## ruthenium thermal ALD on Ru(0001), precursor RuH2(PF3)4, second reactant O2, third reactant NH3, doses: 10 Pa for 2 s then 100 Pa for 10 s then 100 Pa for 10 s, with 5 s purges
a mean-field microkinetic model on optB88-vdW//rev-vdW-DF2 (worse than guessing on published processes) results
remark: this model missed its lab check; self-limited growth; growth that counts as self-limited may still rise with the dose
net Ru loading per cycle at T = 200 °C: 2.6 atoms/nm²